Simulation summary

ordered W0.5Mo0.5Te2 (space group Cmm2), 2D sheet, 3 layers | r²SCAN+rVV10 | CBM depth below vacuum 3.83 eV
AlSb, Hg dopant on an Al site, 1 in 27 | DFT-PBEsol | substitutional energy 0.95 eV
Ba2TbNbO6 (space group I4/m), (100) surface, 11.9 Å film | DFT-PBEsol | net magnetic moment μ 0.60 Bohr magnetons per atom
CuTiGe (space group Pnma), (010) surface, 5.7 Å film | PET-MAD-S 1.6 (machine-learned potential) | surface energy per unit area 2.02 J m⁻²
Pb4Hf3TiO12 (space group Pm), Sb substituting for Pb (site 3 of 3), 1 in 8 | PBEsol+DMFT | maximum PM-phase persistent d-shell moment 0.950 μB | max. d-shell μ_inst 1.353 μB
NbTi2SiC4 (space group P3m1), (11-20) facet, 6.5 Å film | rMS-RPBEl | DOS within ~0.2 eV of E_F 0.382 states/eV per atom
Cs2TaBrCl3I2 (space group Fmm2) | DFT-PBEsol | formation energy per atom -1.49 eV/atom
MoPt2Ge3 (space group Pmc2_1), neutral vacant Ge site (next to 2 Ge, 2 Mo and 4 Pt), 24-atom cell | DFT-HSE06 | DOS within ~0.4 eV of E_F 0.273 states/eV per atom
TiTaWRu (space group P4mm), (110) facet, 17.7 Å film | r²SCAN+rVV10 | E_vac − E_F 4.70 eV
rutile RuO2, Mo dopant on a Ru site, 1 in 8 | DFT-PBEsol | substitutional energy -2.47 eV
ordered Mg0.25Cd0.75S0.25Te0.75 (space group P3m1), (11-20) facet, 6.7 Å film | DFT-HSE06 | surface energy per unit area 0.23 J m⁻²
Pt3Ge (space group I4/mcm) | PET-OMat-S (machine-learned potential) | volume 15.6 Å³/atom
sinoite (Si2N2O), Ir dopant on a Si site, 1 in 24 | SevenNet-0 (machine-learned potential) | substitutional energy 7.26 eV
Ru3PtGeSi3, (110)-oriented slab, about 11 Å thick, with V for the outermost Si | EV93 | E_vac − E_F 4.10 eV
ScZr2Zn3 (space group P4/mmm) | DFT-PBEsol | DOS within ~0.4 eV of E_F 0.769 states/eV per atom
Hf2VAuC (space group P4/mmm), neutral Au on the vanadium site, 30-atom cell | DFT-PBEsol (remark: doubtful) | DOS within ~0.4 eV of E_F 0.645 states/eV per atom | spin polarization ratio near the Fermi energy 0.29 % | total spin moment per cell 1.472 μB | maximum atom-resolved spin moment 0.848 μB